Computed values

We ran LDA on 4L GaS (AbbA/CaaC/AbbA/BaaB) (stacking notation starts at the bottom, capitals mark anions) (remark: not checked against measurements) and found that its lattice constant (fixed at the lone layer's) is 3.532 Å, its electrostatic potential step (vacuum above minus below) is -0.4 mV and its out-of-plane 2D polarization (positive upward) is -0.004 pC/m.

When a Lu-on-Hf substitution in orthorhombic HfO₂ (space group Pca2₁, No. 29) (charge 0, spin 1/2, about C1 symmetry, nucleus: Hf with 7 O at 2.09 to 2.22 Å, 2.12 Å from the atom with the most spin) is calculated with HSE06 (remark: a lower, rearranged state exists; the defect's images may have set the spin's place; the electron may be partly the host's own; the isotropic part lacks core polarization), the principal ¹⁷⁷Hf hyperfine value (smallest in size) is -14.6 MHz, the principal ¹⁷⁷Hf hyperfine value (middle in size) is -14.8 MHz and the principal ¹⁷⁷Hf hyperfine value (largest in size) is -16.1 MHz.

When O interstitial near the Si(001) interface with HfO₂ (0.5 Å into the Si from interface 2, the lower (001) face of Si against HfO2, bonded to 2 Si at charge 0, Fermi level at the VBM of Si, against O2 molecules) is calculated with r2SCAN (remark: one site in one model; not checked against measurements), the formation energy (charge 0) is -4.10 eV.

When an F atom (bonded to Si of the surface) of reacted ClF3 (split into ClF (with no bond to the surface), CH3F (with CH3 from the slab, with no bond to the surface) and F (on Si)) on amorphous SiO₂ surface with Si-CH₃ species at an areal density of 4.1 nm⁻² (coverage 0.69 × 10¹⁴ cm⁻²) is calculated with PBEsol ΔSCF on r2SCAN+rVV10 geometries (remark: not checked against measurements; one small patch, and a learned potential made the glass; other products may be lower), the core-level F 1s binding-energy shift (relative to F bonded to Cl in gaseous ClF3, a mean over 3 such atoms) is -0.96 eV.

We ran rev-vdW-DF2 on AlH2(dmap) adsorbed on Ni(111) (dmap: 1-dimethylamino-2-propoxide) (remark: some starts fell apart, so it may be short-lived) and found that its shortest bond from adsorbate Al to surface Ni is 2.30 Å, its shortest bond from adsorbate N to surface Ni is 2.19 Å, its shortest bond from adsorbate H to surface Ni is 1.54 Å, its longest C-C bond length within the adsorbate is 1.54 Å, its Al-O bond length within the adsorbate is 1.71 Å and its C-O bond length within the adsorbate is 1.42 Å.

When one hydrogen atom on suspended defect-free monolayer 1H-WS₂ (landing-site geometry) is calculated with r2SCAN+rVV10, the distance from the sheet's mid-plane is 2.67 Å, the Bader charge of H is 0.00 e, the magnetic moment in the PAW sphere of H is 0.08 μB, the shortest distance from the guest H to the sheet's S is 1.41 Å, the largest displacement of an atom of the sheet is 0.19 Å and the net spin moment is 1 μB.

When SiH₃Cl adsorbed on Si-terminated TaSi₂(10-12) precovered with 9.2 Cl per nm² (1.53 nm² surface supercell) is calculated with r2SCAN+rVV10//rev-vdW-DF2 (remark: the same calculation in rev-vdW-DF2 missed its lab check on clean surfaces; the surface itself rearranges; the layer rearranges into a lower form than its reference; may include a further rebuilding of the surface; the layer is metastable), the adsorption energy (negative if bound) is -0.25 eV.

When an O atom (bonded to 2 In and 1 Ga; 3.70 Å from the defect) at an O vacancy holding one H (charge +1; as H on metal; the missing O was bonded to 2 In and 2 Ga; nearest metals Ga at 1.9 Å, Ga at 2.4 Å, In at 2.4 Å, In at 2.8 Å and In at 3.4 Å) in In-Ga-Zn oxide (amorphous, 2:3:1 metal atomic ratio) is calculated with r2SCAN (remark: not checked against measurements; a learned potential made the glass; without the cell's charged background, about 0.2 eV higher per unit of positive charge; with the core hole its sign may differ), the initial-state O 1s binding-energy shift (relative to its element's mean in the defect-free film) is 0.09 eV and the initial-state O 1s binding-energy shift (relative to the same atom without the defect) is 0.11 eV.

We ran HSE06 on interstitial H near the interface of SiO2 on the polar faces of 4H-SiC (model 3) (0.1 Å into the amorphous SiO2 from interface 2, the C face, (000-1), of 4H-SiC against SiO2, bonded to 1 C at charge +1, bonded to 1 Si at charge -1) (remark: one site in one model; a metastable level; its depth differs with its charge; this method missed its lab check; includes rebonding) and found that its mass-weighted displacement ΔQ between the charge states (0/-1) is 9.9 amu^½ Å.

We ran LAK on r2SCAN geometries on an O atom (bonded to 1 In, 1 Ga and 1 Zn; 3.53 Å from the defect) at an O vacancy with one H 2.7 Å away (charge -1; as H on metal; the missing O was bonded to 1 In and 3 Zn; the metals nearest to the vacant site are In at 1.4 Å, Zn at 2.2 Å, Zn at 2.4 Å, Zn at 3.0 Å and In at 3.2 Å) in a-InGaZnO₄ (remark: such values missed their lab check; a learned potential made the glass; metals trap two of the electrons, and in HSE06 such forms are almost never as stable as charge +1; includes a lasting rearrangement of the glass) and found that its quadrupole coupling C_Q of ¹⁷O is 3.71 MHz.

When an O atom (neighbours Ga at 1.81 Å (which has 4 O), Ga at 1.92 Å (6 O), Ga at 1.94 Å (5 O)) in In-Ga-Zn oxide (amorphous, 1:4:1 metal atomic ratio) (quenched sample no. 4, free of defects) is calculated with LAK ΔSCF on r2SCAN geometries (remark: not checked against measurements; a learned potential made the glass), the core-level O 1s binding-energy shift (relative to its element's mean in the defect-free film) is 0.15 eV.

We ran ωB97X-D3(BJ) on the product complex for the gas-phase ligand-exchange reaction RuHCl(CO)₃ + AlH₃ → RuH₂(CO)₃ + AlH₂Cl (2S+1 = 1) and found that its Al-Cl distance (bond that the reaction forms) is 2.11 Å and its Al-Cl Mayer bond order (bond that the reaction forms) is 1.14.

We ran ωB97X-D3(BJ) on gaseous Mo(PH2)Cl4 and found that its dipole moment is 2.21 D.

When the gas-phase protolysis RhCl(CO)2 + CH3C(O)OH → Rh(CH3C(O)O)(CO)2 + HCl is calculated with PW6B95-D3(BJ)//ωB97X-D3(BJ) (remark: the same calculation in ωB97M-V missed its lab check on activation energies), the activation enthalpy at 298 K (from separated reactants, singlet path) is -21.0 kJ/mol.

We ran r2SCAN-D4/SMD//B3LYP-D4 with 12 explicit outer waters on [Ce(C₂H₄NO₂)₂(H₂O)₅]⁺ = [Ce(C₂H₄NO₂)₂(OH)(H₂O)₃] + H₂O + H⁺ (aqueous) (ligand, in any protonation state: glycinate) (remark: the same calculation in ωB97M-V/SMD missed its lab check; the method's mean absolute error on like measurements is 2.6 log units; Ce's f orbital was held fixed, which can move it by several kJ/mol) and found that its pKa at 25 °C is 11.9.

We ran r2SCAN on an O atom (bonded to 2 In and 2 Zn; 3.01 Å from the defect) at an O vacancy with one H 2.7 Å away (charge -1; as H on metal; the missing O was bonded to 1 In and 3 Zn; the metals nearest to the vacant site are Zn at 1.6 Å, Zn at 1.8 Å, In at 2.0 Å, Zn at 2.2 Å and Zn at 3.1 Å) in In-Ga-Zn oxide (amorphous, 5:1:6 metal atomic ratio) (remark: not checked against measurements; a learned potential made the glass; it may ionize in a larger cell; metals trap two of the electrons, and in HSE06 such forms are almost never as stable as charge +1; without the cell's charged background, about 0.2 eV higher per unit of positive charge; with the core hole its sign may differ) and found that its initial-state O 1s binding-energy shift (relative to its element's mean in the defect-free film) is -0.26 eV and its initial-state O 1s binding-energy shift (relative to the same atom without the defect) is 0.00 eV.